Computed values

Q: What does r²SCAN give for Ba3Lu2O7 (I4/mmm) (at 6 GPa)?
A: The lowest optical phonon at the zone centre (negative if imaginary) is 61.68 cm⁻¹.